{"compound": "Ta4Rh5Sb5", "space_group": "I-4", "method": "r2SCAN meta-GGA", "field gradient Vzz (Ta) [×10²¹ V/m²]": 2.78, "field gradient's asymmetry (Ta)": 0.64, "quadrupole coupling size (Ta) [MHz]": 213, "highest NQR line (Ta) [MHz]": 43.7}
{"compound": "Zn2Ba2P2O", "space_group": "C2/m, #12", "method": "r2SCAN meta-GGA", "field gradient Vzz (Ba) [×10²¹ V/m²]": -3.63, "field gradient's asymmetry (Ba)": 0.32, "quadrupole coupling size (Ba) [MHz]": 20.7, "highest NQR line (Ba) [MHz]": 10.5, "field gradient Vzz (Zn) [×10²¹ V/m²]": -3.46, "field gradient's asymmetry (Zn)": 0.67}
{"compound": "ScSe2S", "space_group": "Cmcm, #63", "method": "r²SCAN+rVV10", "field gradient Vzz (Sc) [×10²¹ V/m²]": -0.72, "field gradient's asymmetry (Sc)": 0.01, "quadrupole coupling size (Sc) [MHz]": 3.81, "highest NQR line (Sc) [MHz]": 0.817, "field gradient Vzz (S) [×10²¹ V/m²]": -3.05, "field gradient's asymmetry (S)": 0.05}
{"compound": "Sn2La4N", "space_group": "I4/mmm, #139", "method": "r2SCAN meta-GGA", "field gradient Vzz (Sn) [×10²¹ V/m²]": -6.09, "field gradient's asymmetry (Sn)": 0.00, "field gradient Vzz (N) [×10²¹ V/m²]": 4.12, "field gradient's asymmetry (N)": 0.00, "quadrupole coupling size (N) [MHz]": 2.03, "highest NQR line (N) [MHz]": 1.53}
{"compound": "Ni3La4Si", "space_group": "Pmm2, #25", "method": "r2SCAN meta-GGA", "field gradient Vzz (Si) [×10²¹ V/m²]": 0.62, "field gradient's asymmetry (Si)": 0.35}
{"compound": "Li2Mg2RuPdSn2", "space_group": "P-4m2", "method": "r2SCAN meta-GGA", "field gradient Vzz (Sn) [×10²¹ V/m²]": -7.27, "field gradient's asymmetry (Sn)": 0.78}
{"compound": "LaAcCuSe4", "space_group": "P21/m", "method": "r²SCAN+rVV10", "field gradient Vzz (La) [×10²¹ V/m²]": 3.54, "field gradient's asymmetry (La)": 0.70, "quadrupole coupling size (La) [MHz]": 17.6, "highest NQR line (La) [MHz]": 3.58, "field gradient Vzz (Cu) [×10²¹ V/m²]": 3.87, "field gradient's asymmetry (Cu)": 0.80}
{"compound": "Rh2Ni2Fe3", "space_group": "C2/m, #12", "method": "r2SCAN meta-GGA", "field gradient Vzz (Ni) [×10²¹ V/m²]": -1.20, "field gradient's asymmetry (Ni)": 0.52, "quadrupole coupling size (Ni) [MHz]": 4.69, "highest NQR line (Ni) [MHz]": 2.45, "field gradient Vzz (Rh) [×10²¹ V/m²]": 0.96, "field gradient's asymmetry (Rh)": 0.82}
{"compound": "Bi5VZr10", "space_group": "I422, #97", "method": "r2SCAN meta-GGA", "field gradient Vzz (V) [×10²¹ V/m²]": 4.84, "field gradient's asymmetry (V)": 0.00, "quadrupole coupling size (V) [MHz]": 6.08, "highest NQR line (V) [MHz]": 1.30}
{"compound": "AlMnBaF7", "space_group": "C2/c, #15", "method": "r²SCAN+U", "field gradient Vzz (Ba) [×10²¹ V/m²]": 4.04, "field gradient's asymmetry (Ba)": 0.44, "quadrupole coupling size (Ba) [MHz]": 23.0, "highest NQR line (Ba) [MHz]": 11.9, "field gradient Vzz (Al) [×10²¹ V/m²]": -0.75, "field gradient's asymmetry (Al)": 0.28}
{"compound": "Y2NbRh5Ga2", "space_group": "P4/mbm", "method": "r2SCAN meta-GGA", "field gradient Vzz (Y) [×10²¹ V/m²]": -3.91, "field gradient's asymmetry (Y)": 0.69, "field gradient Vzz (Nb) [×10²¹ V/m²]": -2.30, "field gradient's asymmetry (Nb)": 0.00, "quadrupole coupling size (Nb) [MHz]": 17.8, "highest NQR line (Nb) [MHz]": 2.96}
{"compound": "CH4N6", "space_group": "P2_1/c, #14", "method": "r²SCAN+rVV10", "field gradient Vzz (C) [×10²¹ V/m²]": -1.64, "field gradient's asymmetry (C)": 0.72}
{"compound": "Sn2Co4CaGe4", "space_group": "I-42m, #121", "method": "r2SCAN meta-GGA", "field gradient Vzz (Ca) [×10²¹ V/m²]": 1.70, "field gradient's asymmetry (Ca)": 0.00, "quadrupole coupling size (Ca) [MHz]": 1.67, "highest NQR line (Ca) [MHz]": 0.359, "field gradient Vzz (Co) [×10²¹ V/m²]": 2.90, "field gradient's asymmetry (Co)": 0.89}
{"compound": "ordered Ba0.5Ca2.5Mg2", "space_group": "P4/mmm, #123", "method": "r2SCAN meta-GGA", "field gradient Vzz (Ba) [×10²¹ V/m²]": -8.87, "field gradient's asymmetry (Ba)": 0.00, "quadrupole coupling size (Ba) [MHz]": 50.6, "highest NQR line (Ba) [MHz]": 25.3}
{"compound": "Mn2Tl3GeCl9", "space_group": "P-3m1, #164", "method": "r²SCAN+U+rVV10", "field gradient Vzz (Mn) [×10²¹ V/m²]": 0.082, "field gradient's asymmetry (Mn)": 0.00, "quadrupole coupling size (Mn) [MHz]": 0.657, "highest NQR line (Mn) [MHz]": 0.197, "field gradient Vzz (Ge) [×10²¹ V/m²]": -0.118, "field gradient's asymmetry (Ge)": 0.00}
{"compound": "Rh3ScLa2As4", "space_group": "P-4m2, #115", "method": "r2SCAN meta-GGA", "field gradient Vzz (La) [×10²¹ V/m²]": -0.47, "field gradient's asymmetry (La)": 0.60, "quadrupole coupling size (La) [MHz]": 2.34, "highest NQR line (La) [MHz]": 0.482, "field gradient Vzz (Sc) [×10²¹ V/m²]": 1.44, "field gradient's asymmetry (Sc)": 0.00}
{"compound": "PdSc6Te2", "space_group": "P-62m, #189", "method": "r2SCAN meta-GGA", "field gradient Vzz (Pd) [×10²¹ V/m²]": 14.9, "field gradient's asymmetry (Pd)": 0.00, "quadrupole coupling size (Pd) [MHz]": 238, "highest NQR line (Pd) [MHz]": 71.3, "field gradient Vzz (Te) [×10²¹ V/m²]": -8.95, "field gradient's asymmetry (Te)": 0.00}
{"compound": "NbSm3O4S3", "space_group": "Pna2_1, #33", "method": "r2SCAN meta-GGA", "field gradient Vzz (Nb) [×10²¹ V/m²]": 13.5, "field gradient's asymmetry (Nb)": 0.91, "quadrupole coupling size (Nb) [MHz]": 105, "highest NQR line (Nb) [MHz]": 16.2}
{"compound": "RhY4Sb", "space_group": "P2_1/m, #11", "method": "r2SCAN meta-GGA", "field gradient Vzz (Rh) [×10²¹ V/m²]": 14.6, "field gradient's asymmetry (Rh)": 0.85, "field gradient Vzz (Sb) [×10²¹ V/m²]": -8.33, "field gradient's asymmetry (Sb)": 0.09, "quadrupole coupling size (Sb) [MHz]": 109, "highest NQR line (Sb) [MHz]": 32.8}
{"compound": "CaSn2O5", "space_group": "P-1", "method": "r2SCAN meta-GGA", "field gradient Vzz (Ca) [×10²¹ V/m²]": -2.15, "field gradient's asymmetry (Ca)": 0.25, "quadrupole coupling size (Ca) [MHz]": 2.12, "highest NQR line (Ca) [MHz]": 0.452}
{"compound": "NbPdNiTe3", "space_group": "P2_1/m, #11", "method": "r²SCAN+rVV10", "field gradient Vzz (Ni) [×10²¹ V/m²]": 3.00, "field gradient's asymmetry (Ni)": 0.14, "quadrupole coupling size (Ni) [MHz]": 11.8, "highest NQR line (Ni) [MHz]": 5.90, "field gradient Vzz (Pd) [×10²¹ V/m²]": -4.81, "field gradient's asymmetry (Pd)": 0.61}
{"compound": "Ga2PtLaSi", "space_group": "I4mm, #107", "method": "r2SCAN meta-GGA", "field gradient Vzz (La) [×10²¹ V/m²]": 6.25, "field gradient's asymmetry (La)": 0.00, "quadrupole coupling size (La) [MHz]": 31.1, "highest NQR line (La) [MHz]": 6.67, "field gradient Vzz (Ga) [×10²¹ V/m²]": 10.2, "field gradient's asymmetry (Ga)": 0.04}
{"compound": "Ni2ZrMgSb2", "space_group": "I-42d, #122", "method": "r2SCAN meta-GGA", "field gradient Vzz (Mg) [×10²¹ V/m²]": -0.018, "field gradient's asymmetry (Mg)": 0.00, "quadrupole coupling size (Mg) [MHz]": 0.088, "highest NQR line (Mg) [MHz]": 0.026, "field gradient Vzz (Zr) [×10²¹ V/m²]": 0.187, "field gradient's asymmetry (Zr)": 0.00}
{"compound": "Pd3NiSb2", "space_group": "Ibam, #72", "method": "r2SCAN meta-GGA", "field gradient Vzz (Ni) [×10²¹ V/m²]": 1.39, "field gradient's asymmetry (Ni)": 0.05, "quadrupole coupling size (Ni) [MHz]": 5.45, "highest NQR line (Ni) [MHz]": 2.73, "field gradient Vzz (Sb) [×10²¹ V/m²]": -8.35, "field gradient's asymmetry (Sb)": 0.08}